monoclinic hafnium dioxide [P2₁/c], silicon-on-hafnium substitution complexed with a tin-on-hafnium substitution (Si_Hf–Sn_Hf), C1 geometry, q = -2
functional: RPBE at r2SCAN's lattice
remark: the structure may be metastable in r2SCAN
average distance between the defect Si atom and 3 neighboring O atoms: 1.664 Å

Ta4N5 [I4/m], Co on Ta's site, rich limits set by the pure elements or spontaneous vacancies, ignoring other compounds
functional: PBEsol on r2SCAN geometries
remark: not checked against measurements
heat of solution of bulk cobalt at the Ta-rich limit: 3.54 eV
heat of solution of bulk cobalt at the N-rich limit: 0.71 eV

gaseous [(NbF5)2]⁻, doublet, anion of: niobium pentafluoride dimer
functional: ωB97X-D3(BJ)
zero-point vibrational energy (ZPVE): 0.613 eV

Al₃YN₄ [Cm], tungsten-on-yttrium substitution (W_Y), ordered alloy, under the most favorable growth conditions for the defect, Δμ_W = 0 eV and Δμ_Y = -2.83 eV relative to the elemental phases
functional: r2SCAN with HSE06 band edges
remark: the host itself is unstable; the chemical potentials are unsure; an unsure finite-size correction; not checked against measurements
charge-state +3 formation energy (EF at the VB maximum): -6.15 eV

Si(100)-(2×1) slab fully H-capped at the dimers, one H per dimer atom, etch step (*Ge)2(*GeH)SiH + H2O2(g) → (*Ge)2SiH(OH) + *GeH(OH) (H2O2 breaking the Si-Ge dimer bond; Ge in place of three of the site's Si neighbours), simulation cell with a 1.18 nm² cross-section parallel to the surface
functional: r2SCAN+rVV10
ΔE_ZPE for the reaction, from isolated reactants to product: 0.06 eV

P migration at W(110) (toward the bulk), 1.8 P atoms/nm², from its most stable site on the surface to that 2.15 to 4.3 Å deep
functional: rev-vdW-DF2
remark: not checked against measurements; the saddle leads to a state with a displaced host atom
frequency factor at 300 °C: 1.6e+12 s⁻¹

pre-reactive complex in the gas-phase reaction of MoO₂Br₂ with Si(OOH)(OSiH₃)₃ to give MoO(OOSi(OSiH₃)₃)(OH)Br₂, singlet; second reactant: a molecular model of a hydroperoxide; surface modeled: silica
functional: r2SCAN-D4//ωB97X-D3(BJ)
remark: not checked against measurements
298 K enthalpy referenced to the isolated reactants: -42.6 kJ mol⁻¹

Si0.5Ge0.5(100)-(2×1), with one Cl on each dimer atom, reaction Cl* + SiHCl3 → H* + SiCl4, 1.22 nm² cell, gas at 10 Pa
functional: transition-state theory on HSE06-D3(BJ)//r2SCAN+rVV10
remark: r2SCAN+rVV10 missed its lab check on sticking probabilities; one random arrangement of the alloy
log10(net TOF / s⁻¹) at 150 °C, without competing reactions: -17.4
log10(net TOF / s⁻¹) at 250 °C, without competing reactions: -14.1
log10(net TOF / s⁻¹) at 350 °C, without competing reactions: -11.9
log10(net TOF / s⁻¹) at 450 °C, without competing reactions: -10.2

amorphous 5:1:6 indium-gallium-zinc oxide, In atom (bonded to 6 O; to 5 O without the defect; 3.76 Å from the defect) at an O vacancy holding one H (charge -1; as H on metal; the missing O was bonded to 1 In, 1 Ga and 2 Zn; nearest metals Zn at 2.0 Å, In at 2.1 Å, Zn at 2.3 Å, Ga at 2.4 Å and Zn at 2.9 Å)
functional: r²SCAN
remark: such values missed their lab check, which had only other elements; a learned potential made the glass; it may ionize in a larger cell; metals trap two of the electrons, and in HSE06 such forms are almost never as stable as charge +1; the sign means little, as η is near 1
C_Q(¹¹⁵In): -172 MHz
asymmetry parameter of the nuclear quadrupole interaction: 0.93

TiN(111) with 1 ML NH on the next N sites and adsorbed PCl₃, adsorbed without dissociation, 1.08/nm²
functional: vdW-DF2
remark: not checked against measurements; an idealized termination
adsorption energy (negative if bound): -0.44 eV

aqueous-phase HF attack on a GeH(GeH₃)F–H cluster representing germanium with cleavage of the Ge–H bond, 3 additional explicit H₂O, etchant at 1 mol L⁻¹, associative reaction path
functional: PBE0-D3(BJ)/SMD//B3LYP-D4
remark: this method missed its lab check; the change with temperature is unreliable; ωB97M-V's barriers for Ge and SiGe are far above those from measured etch rates
log10 of the pseudo-first-order Eyring rate constant per bond in s⁻¹ at 80 °C and 1 mol/L etchant: -6.1

gas-phase dissociative electron attachment e⁻ + SnH3(vinyl) → SnH2(vinyl) + H⁻
functional: CCSD(T)//ωB97X-D3(BJ)
remark: not checked against measurements
0 K thermochemical limit for the reaction: 2.48 eV

Hf₀.₅Zr₀.₅O₂, polar orthorhombic Pca21 structure, O sublattice 4.69% vacant with no charge compensation, zero stress, one Hf₁₆Zr₁₆O₆₁ special quasirandom structure (SQS)
functional: HSE06
remark: not checked against measurements
a-axis lattice parameter: 5.250 Å
b-axis lattice constant: 5.047 Å
c lattice parameter: 5.048 Å

Ge–Ge bond scission in the Ge model cluster Ge(GeH₃)₂F–GeH₃ by F⁻(aq), 3 additional explicit H₂O, etchant at 1 mol L⁻¹, associative reaction path
functional: ωB97M-V/SMD//B3LYP-D4
remark: this method missed its lab check; no saddle was found, so a constrained structure stands in for it
Eel(TS1, Ge-F formation) − Eel(separated reactants): -30.9 kJ mol⁻¹

clean Cu(111) vs. amorphous HfO₂ with 6.7 OH/nm², initial uptake of trichloro(cyclopentadienyl)hafnium after the inhibitor bis(dimethylamino)dimethylsilane (100 Pa; a full layer wherever it stays), partial pressure of the precursor: 10 Pa
functional: transition-state theory on optB88-vdW//r2SCAN+rVV10 (no better than guessing on published processes)
remark: r2SCAN+rVV10 missed its lab check on sticking probabilities; first steps on ideal surfaces, not a film's selectivity; one patch of a glass that a learned potential made; the limits are for a further step that takes 1 s or no time; this approach missed its lab check on selectivity; uptake on HfO2 is rough
lower limit of log10 r_uptake(Cu(111)) − log10 r_uptake(HfO₂) at 150 °C: 1.7
lower limit of log10 r_uptake(Cu(111)) − log10 r_uptake(HfO₂) at 250 °C: -1.4
lower limit of log10 r_uptake(Cu(111)) − log10 r_uptake(HfO₂) at 350 °C: -3.5
maximum log10 ratio of uptake rates, Cu(111) over HfO₂, at 150 °C (upper bound): 10.5
maximum log10 ratio of uptake rates, Cu(111) over HfO₂, at 250 °C (upper bound): 8.9
maximum log10 ratio of uptake rates, Cu(111) over HfO₂, at 350 °C (upper bound): 7.4

the aqueous cleavage of the Si-N bond of Si(NHSiH3)2(OH)-NHSiH3 (a cluster model of silicon nitride) by OH⁻, 3 further explicit waters, etchant at 1 mol/L, an alternative to the lowest path found, associative path
functional: r2SCAN-D4/SMD//B3LYP-D4
remark: this method missed its lab check; ωB97M-V's Si-N barriers are far below those from measured etch rates
largest free energy barrier at 25 °C measured from the reactants or any preceding minimum: 56.0 kJ mol⁻¹

dissociation of adsorbed TiI₄ into TiI₃* and I* on Al-terminated Al₃Ti(110)
functional: r2SCAN+rVV10//rev-vdW-DF2
remark: the same calculation in rev-vdW-DF2 missed its lab check; may include the slab's own magnetism
activation energy from the adsorbed reactant: 0.04 eV
transition-state energy relative to the gas-phase reactant: -2.63 eV

In dissolved interstitially in low-k organosilicate glass (SiCOH) with two CH3 groups for every three Si, mean of per-cell minimum-energy sites
functional: r2SCAN+rVV10 on r2SCAN geometries
remark: not checked against measurements; the glass is a bond-switching model; inside a band
trap level Et − Ev (2+/1+): -0.46 eV

the gas-phase dissociative ionization e⁻ + CF3CF=CH2 → CF3CCH2 + F⁺ + 2 e⁻, parent molecule: 2,3,3,3-tetrafluoropropene
functional: r2SCAN-D4//ωB97X-D3(BJ)
0 K thermochemical limit for the reaction: 22.66 eV

single Mo adatom on Ta(110) with Sb in a quarter of its top layer
functional: r2SCAN+rVV10
remark: this method missed its lab check on metal adatoms; the added element's arrangement is assumed; one such structure, met by chance
adsorption energy of the atom from vacuum, after it has incorporated into or reconstructed the surface: -6.579 eV

amorphous Ga-Zn oxide (Ga:Zn = 2:1), O atom (bonded to 3 Ga and 1 Zn; to 2 Ga and 1 Zn without the defect; 2.46 Å from the defect) at an O vacancy holding one H (charge -1; as H on metal; the missing O was bonded to 2 Ga and 1 Zn; nearest metals Ga at 1.4 Å, Zn at 1.5 Å, Ga at 2.1 Å, Zn at 3.1 Å and Ga at 3.3 Å)
functional: HSE06 on r2SCAN geometries
remark: such values missed their lab check; a learned potential made the glass; metals trap two of the electrons, and in HSE06 such forms are almost never as stable as charge +1
C_Q(¹⁷O): 2.62 MHz

adsorbed AlCl₃ on an unsupported WS₂ monolayer, adsorbed without dissociation, 0.72/nm²
functional: RPBE-D3//r2SCAN+rVV10
remark: not checked against measurements
adsorption energy relative to ½ Al₂Cl₆: -0.23 eV

wurtzite zinc monoxide, copper-on-zinc substitution complexed with a nitrogen-on-oxygen substitution (Cu_Zn–N_O), charge +2, spin 1, about Cs symmetry, nucleus: O with 4 Zn at 1.92 to 2.02 Å, 3.93 Å from the atom with the most spin
functional: r2SCAN on HSE06 geometries
remark: rough, as it's sensitive to the k-mesh; in a test radical the isotropic part was over 25% off the all-electron value
¹⁷O A_iso: -2.08 MHz
anisotropic ¹⁷O hyperfine coupling constant b (A∥ = a + 2b): -0.29 MHz

densified amorphous SiO₂ network, one CO molecule, in the ring of 9 Si and 9 O forming one cell's limiting constriction, whose centre lies 2.03 Å from the nearest atom of the undistorted network, shortest contact 2.32 Å for C···O
functional: rev-vdW-DF2 on r2SCAN+rVV10 geometries
remark: not checked against measurements; the glass is a bond-switching model
activation energy of permeability (peak of the lowest-barrier path across the glass, gas-phase reference): 1.33 eV
migration barrier from the lowest-energy site to the highest saddle point on the most favorable path through the glass: 1.59 eV